Simulation summary

| crystal | space group | system | method | remark | result |
|---|---|---|---|---|---|
| Pd3Mg2As2 | C2/m | neutral As_Mg, relative to the pure elements, supercell of 28 atoms | MACE-MPA-0 (machine-learned potential) | doubtful: it relaxed to a cell whose proportions differ from the given one's by over 8% | formation energy E_f 1.19 eV |
| Ir4Zr3 | R-3 | Pt_Ir (14-fold site), 1-in-16 replacement | PET-OMAD-S (machine-learned potential) | - | energy of substitution -0.64 eV |
| Ti3Rh2In3 | P-62m | neutral Rh-on-Ti antisite, 24-atom cell | HSE12s | - | density of states N(E) averaged over approximately E_F ± 0.4 eV 0.476 states/eV per atom |
| Ir4SiGe | Pmn21 | - | HSE06 | - | volume per atom 13.7 Å³ per atom |
| hexagonal MnCoGe | P63/mmc | Ir substituting for Co, 1 in 12 | r²SCAN | - | density of states N(E) averaged over approximately E_F ± 0.4 eV 0.461 states/eV per atom; spin polarization near the Fermi level -7.87 %; total spin moment per cell 51.82 μB; highest spin moment of any atom 3.693 μB |
| HfSnSi2O7 | C2 | - | LDA | doubtful: it includes the strain energy of another functional's geometry | E_f -3.05 eV atom⁻¹ |
| Ti4Mo3 | R-3m | - | vdW-DF3-opt1 | - | density of states N(E) averaged over approximately E_F ± 0.2 eV 1.688 states/eV per atom |
| CoFe2 | P-3m1 | - | HSE06 | - | theoretical E_g 0.00 eV |